With PBEsol ΔSCF on r2SCAN+rVV10 geometries, we obtain for a surface Hf atom (bonded to 3 O and 4 F, and to O of the adsorbate; 2.1 Å below the adsorbate-free surface's top heavy atom) beside intact adsorbed EtOH on fluorinated (-111) facet of m-HfO2 (θ_F = 18.3 nm⁻²) (coverage 0.76 × 10¹⁴ cm⁻²) (remark: its lab check passed, but had no case like this; the surface is metastable, as it has a lower form; a bond of the surface opens; less sure for a transition metal in a compound) a Hf 4f7/2 BE shift from the substrate signal of 0.94 eV.